First-principles data

[PBE+U] Cs3CoBr5 in I4/mcm, +2% biaxial strain in the (001) plane: largest on-site spin moment = 2.636 Bohr magnetons